{"formula": "Ag2Al2TeSe3", "sg": "C2", "xc": "HSE06", "enthalpy of mixing ΔH_mix from the I-42d end members AgAlTe₂ and AgAlSe₂ [meV/atom]": 9.884}